Calculations on tetragonal HgBe<sub>4</sub>S<sub>5</sub> (I-4) with SevenNet-0 (machine-learned potential) yield a lowest q = 0 optical phonon frequency ν<sub>opt</sub> (minus sign if imaginary) of 77.45 cm^-1.
With GGA-PBEsol, we obtain for orthorhombic Ga<sub>4</sub>AlP<sub>2</sub>As<sub>3</sub> (Imm2) ((010)-plane biaxial strain: -2.4%) (remark: doubtful) an imaginary part of the refractive index at 589 nm of 0.347.
With GW (G0W0@r²SCAN), we obtain for triclinic SnTeS<sub>4</sub> (P-1) a computed band gap of 1.5 eV.
With rVV10, we obtain for monoclinic C<sub>6</sub>H<sub>2</sub>F<sub>4</sub>O<sub>2</sub> (P2<sub>1</sub>/c) ((010)-plane biaxial strain: +2%) (remark: doubtful) a directional harmonic mean hole mass ⟨1/m<sub>h</sub>*⟩⁻¹ of 7.552 m0.